DFT results

vitreous As₂Se₃, reaction As-As + H2 → As-H + H-As of one molecule with one As-As bond, at one 2.54 Å bond picked for a low product, with the attacked As bonded to 2 Se and 1 As, and the leaving As to 2 Se and 1 As at angles of 84° and 114° to the bond, at the transition state by r2SCAN+rVV10 (remark: a learned potential made the glass; a higher saddle may lie on the way) -> As–As distance between the attacked center and the leaving atom 3.45 angstrom, distance of the molecule's attacking hydrogen atom from the attacked arsenic atom 2.02 angstrom, interatomic distance between the reacting molecule's attacking H and the migrating H 0.83 angstrom, distance of the transferred hydrogen atom from the leaving arsenic atom 2.04 angstrom
zinc-blende BP, substitutional Pt on the B site by DFT-HSE06 -> zero-phonon line energy E_ZPL for capture of an electron by the defect with charge +1 1.18 eV, lattice relaxation energy for electron capture by the +1 charge state 0.12 eV, average phonon energy ⟨ħω⟩ for electron trapping at a defect of charge +1 61 meV, lower bound on the HR factor for electron capture at charge +1 1.9, classical energy barrier to non-radiative electron capture by the defect in charge state +1 2.39 eV, photoluminescence peak energy for radiative recombination of a conduction-band electron with the defect in charge state +1 1.06 eV